First-principles data

With GGA-PBE, we obtain for Ti₃VCN (100) (space group Imm2) (4.1 Å thick film) a ⟨d_NN⟩ of 2.042 Å, a film thickness (nucleus to nucleus) of 2.601 Å and a shortest interatomic distance of 1.975 Å.

Calculations on the (001) surface of AuIn2Sn2 (space group C2/m) (19.1 Å film) with GGA-PBE yield a ⟨d_NN⟩ of 2.975 Å, a film thickness (nucleus to nucleus) of 17.02 Å and a shortest interatomic distance of 2.905 Å.

With PBE+D3(BJ), we obtain for I substituting for Se in Sn3S4Se2 (space group P-3m1) (25% I) a lattice parameter a of 3.752 Å, a unit cell dimension c of 17.79 Å, a ⟨d_NN⟩ (dopant site, 3-fold coordination) of 3.091 Å and a change in average atomic volume of 2.474 %.

With HSE06@PBE, we obtain for the (010) surface of monoclinic HfO2 (space group P21/c) (10.4 Å film) an ionization potential of 4.9 eV.